Simulation summary

Calculations on Ag7Ga (P4/mmm) with r²SCAN yield a magnetic moment of 0.00 μB per atom. With r²SCAN+rVV10, we obtain for Zr4C3N (R-3m) an incompressibility of 241 GPa. Calculations on a (101)-oriented TbPdSn surface (Pnma) with r²SCAN (remark: on (101), S next to Pd and Tb, H to Pd) yield a kinetic barrier to dissociation of surface-bound H2S with the r2SCAN meta-GGA of 0.17 eV and a r2SCAN transition-state energy for H2S dissociation of -0.722 eV. Calculations on Cs2K2TeO5 (P4_2/mnm) with r²SCAN yield a density of 4.52 g/cm^3, a decomposition energy ΔE_d (compound minus competing phases) of -40 meV/atom and an E_coh of 3.56 eV/atom. Calculations on a (103)-oriented HfNbGe surface (Pnma) with r²SCAN yield a γ_surf of 2.31 J/m^2. Calculations on MgCd3S4 (P-43m) with a fit to the RPA's screening (on r²SCAN's bands) yield a range-separation parameter of 1.22 Å⁻¹. With r²SCAN, we obtain for Ti6O (P-31c) a formation energy from the elements of -0.89 eV/atom. Calculations on a (103)-oriented BaPd2Sb2 surface (I4/mmm) with r²SCAN yield a γ_surf of 0.52 J/m^2. With the study of a defect (r²SCAN, against HSE06's band edges), we obtain for interstitial Se in Y3BiO6 (R-3) an E_form (mid-gap Fermi level, growth conditions favoring the defect) of 1.66 eV and an interstitial E_f at E_F = E_g/2 (elemental chemical potential) of 1.56 eV. Calculations on Hf7N8 (P-1) with r²SCAN yield a density of 12.39 g/cm^3, a decomposition energy ΔE_d (compound minus competing phases) of -5 meV/atom, an E_coh of 7.43 eV/atom and a DOS(E_F) of 0.20 per eV per atom. With HSE06, we obtain for ordered Ba0.2Sr0.8O (R-3m) a formation energy from the elements of -2.71 eV/atom. With r²SCAN, we obtain for a (112)-oriented Nb4WSi3 surface (I4/mcm) a γ_surf of 2.35 J/m^2.